We ran DFT-PBEsol on Ta at the coincidence interface of Mo(110) with N-terminated WC-type TaN(0001) (one solute atom per 1.05 nm², matched at 15:14 surface cells, rotated by 0.4°, TaN strained by 1.4% and -0.7%) (remark: the same calculation in r2SCAN missed its lab check; an idealized interface, with no sites tried inside the TaN; the fracture surfaces are metastable) and found that its change in Griffith work of interfacial separation per solute atom (Rice-Wang, negative if embrittling), solute on the TaN fracture surface is -1.36 eV.
When the bcc Mo(110) / 7.5 F atoms per nm² / CsCl-type NiAl(110) junction (written bottom/top, 9:6 surface unit cells matched, mismatch strain up to 2.5%, each crystal twisted by 16° from the previous one (close-packed rows)) is calculated with r2SCAN + Landauer transport (remark: this method missed its lab check on sharp joins of pure metals; an idealized interface; a lower structure may exist), the specific resistance (resistance × area) is 2.40 fΩ m², the electron reflection coefficient R (mean), bottom Mo side incidence is 72.9 %, the ⟨R⟩ from the top NiAl side is 71.5 % and the Landauer conductance per unit area is 0.3014 ×10¹⁵ S/m².
We ran hybrid DFT (HSE06) on a Ca atom occupying a Ga lattice site adjacent to a N-site vacancy in alpha-gallium mononitride (N↑ − N↓ equivalent to 1 μB at q = +1 and 0 μB at q = 0) and found that its (1+/0) level relative to the valence band maximum is 0.93 eV and its (1+/0) level's depth below the conduction band minimum is 2.28 eV.
When the reaction SiH4(g) → SiH3* + H* (dissociative adsorption; SiH3 goes to the Sn atom and H to the Ge atom) at the two atoms of one dimer (bare Ge and bare Sn) on adsorbate-free Ge(001)-(2×1) (surface supercell of 2.56 nm²) is calculated with r2SCAN+rVV10 (remark: the saddle covers only part of the step), the d(Si–Sn) at the TS (bond formed) is 3.38 Å, the d(H–Ge) at the TS (bond formed) is 1.62 Å, the TS bond length of the Si–H bond that is cleaved is 1.97 Å and the ν_i(TS), lower bound is 269 cm^-1.
When Si–O bond cleavage in Si(OSiH3)2F-OSiH3 (a cluster model of SiO2) by H2PO4⁻ in aqueous solution (associative attack at 1 molar etchant, with 3 more water molecules included explicitly) is calculated with r2SCAN-D4/SMD//B3LYP-D4 (remark: this method missed its lab check; in ωB97M-V/SMD it lies below a neighboring minimum, so is no barrier from that side), the Gibbs energy of activation Δ‡G for TS1 measured from the isolated reactants (formation of the Si-O bond, 25 °C) is 34.7 kJ mol⁻¹.
We ran DLPNO-CCSD(T)/CBS//B3LYP-D4 plus ωB97M-V/SMD solvation on F⁻-induced Ge–Si bond scission in the SiGe model cluster GeHF2-SiH3 in water (associative attack at 1 molar etchant, with 3 more water molecules included explicitly) (remark: this method missed its lab check) and found that its free energy of the pre-reaction complex with respect to the isolated reactants at 25 °C is 44.5 kJ mol⁻¹, its ΔG of the first intermediate (adduct) vs. separated reactants at 25 °C is 17.2 kJ mol⁻¹, its ΔG of TS2 vs. separated reactants (Ge–O formation, 25 °C) is 80.1 kJ mol⁻¹, its Gibbs free energy of the second intermediate (adduct) relative to the separated reactants at 25 °C is 79.3 kJ mol⁻¹, its G_rel of the 3rd TS (Ge-Si bond-breaking step, T = 25 °C, zero at isolated reactants) is 168.2 kJ mol⁻¹ and its INT3 free energy at 25 °C referenced to infinitely separated reactants (after bond scission, with a new group on the reaction center) is 148.4 kJ mol⁻¹.
We ran binary-encounter-Bethe (BEB) theory on Hartree-Fock orbitals with an ωB97M-V threshold on gaseous B2(OH)4 (name: tetrahydroxydiboron) (remark: not checked against measurements) and found that its maximum of the total ionization cross section σ_ion(E) for electron collisions is 9.78 Å² and its energy of the electron-impact ionisation cross-section maximum is 95 eV.
We ran LAK on r2SCAN geometries on an O atom (neighbours Zn at 2.00 Å (which has 4 O), Zn at 2.04 Å (4 O), Zn at 2.16 Å (4 O), In at 2.19 Å (5 O); 2.37 Å from the defect) at interstitial H (charge 0; as H on metal; nearest metals Zn at 1.6 Å, Zn at 1.8 Å, In at 2.7 Å, Zn at 2.9 Å and Zn at 2.9 Å) in amorphous In-Zn oxide (In:Zn = 1:5) (remark: a learned potential made the glass; the structure isn't a minimum in HSE06; this form is never the stable one in HSE06) and found that its integrated s spin density within the atom's PAW sphere is 0.005 electrons and its p contribution to the atom's net spin in its projector augmented-wave (PAW) sphere is 0.116 electrons.
We ran PBEsol ΔSCF on r2SCAN+rVV10 geometries on a Si atom (in H9NSi3; bonded to 2 H and N, and to N of the surface) of reacted trisilylamine (rearranged) on TiN(100) (clean surface) (adsorbate coverage of 0.86 per nm²) (remark: its lab check passed, but had no case like this; other products may be lower) and found that its Fermi-referenced Si 2p3/2 XPS binding energy calibrated to a single measured peak is 101.69 eV.
We ran ωB97M-V//PBE0-D3(BJ) on the gas-phase reaction Al(CH3)ClF → AlCl + CH3F (remark: this method missed its lab check on main-group barriers; the program warned about an electronic state) and found that its enthalpy of activation at 298 K for a single step is 434.0 kJ mol⁻¹.
When atomic F adsorbed on α-cristobalite SiO2(101) with 4.9 Si-H per nm² (0.61 adsorbates per nm²) is calculated with HSE06-D3//r2SCAN+rVV10 (remark: not checked against measurements; at best metastable, as a reacted form is lower in r2SCAN+rVV10; a bond of the surface opens), the binding energy to the surface (negative if bound) is -0.70 eV and the E_ad referenced to 0.5 F2 is 0.07 eV.
We ran r2SCAN ΔSCF on r2SCAN+rVV10 geometries on a surface Ir atom (bonded to 9 Ir, and to Si of the adsorbate; 1.2 Å below the adsorbate-free surface's top heavy atom) beside reacted SiH2Cl2 (split into ClHSi (on Ir and O), OH (with O from the slab, with no bond to the surface) and Cl (on Ir)) on (2×2)-O_fcc/Ir(111) at θ_O = 0.25 (adsorbate coverage of 0.98 per nm²) (remark: its lab check passed, but had no case like this; other products may be lower) and found that its Fermi-referenced Ir 4f7/2 XPS binding energy calibrated to a single measured peak is 60.56 eV, its Ir 4f7/2 chemical shift referenced to the substrate's own Ir 4f7/2 line is -0.25 eV, its Ir 4f7/2 CLS in the initial-state approximation, relative to the substrate peak is -0.46 eV and its final-state contribution to the Ir 4f7/2 core-level shift relative to the substrate peak is 0.21 eV.
We ran rev-vdW-DF2 on SiClI* on Si-terminated TiSi(210) (cell axes b < c < a) and found that its Bader net charge Q_ads is -0.62 e, its ΔΦ upon adsorption (1 adsorbate per 0.97 nm²) is 0.05 eV and its top harmonic vibrational frequency of the adsorbed species is 357 cm^-1.
We ran scalar-relativistic LDA on the C + P system (two neutral atoms in free space) (lowest state found, E(AB) − E(A) − E(B)) (remark: not checked against measurements) and found that its interaction energy ΔE_int at 0.7 Å is 93.46 eV, its interaction energy ΔE_int at 0.8 Å is 59.38 eV, its interaction energy ΔE_int at 0.9 Å is 34.32 eV, its interaction energy ΔE_int at 1 Å is 17.21 eV, its interaction energy ΔE_int at 1.1 Å is 6.274 eV and its interaction energy ΔE_int at 1.2 Å is -0.332 eV.
When the rupture of the silicon–silicon bond in a SiH2(SiH3)-SiH3 cluster representing silicon by HO2⁻ in aqueous medium without loss of the oxygen–oxygen bond (associative attack at 1 molar etchant, with 3 more water molecules included explicitly) is calculated with ωB97M-V/C-PCM//B3LYP-D4 (remark: this method missed its lab check; rough, as its top isn't a saddle), the Gibbs free energy of activation ΔG‡ at 25 °C for the greatest climb from the reactants or any previously reached minimum is 54.1 kJ mol⁻¹ and the base-10 logarithm of the per-bond Eyring rate in s⁻¹ at 25 °C and an etchant concentration of 1 mol L⁻¹ is 3.3.
We ran DFT (r2SCAN) on Ca/Si co-substituted wurtzite AlN with cation-site fractions of 8.33% Ca and 8.33% Si (+1% biaxially strained (0001) film, disorder represented by a single Al40Ca4Si4N48 SQS, concerted polarization flip through the flat-layered hexagonal structure) (remark: the same calculation in r2SCAN+rVV10 missed its lab check; real films switch at far lower fields) and found that its E_c,int from the path's maximum slope, forward direction is 37.3 MV/cm and its backward intrinsic coercive field (maximum-slope estimate from the switching path) is 38.1 MV/cm.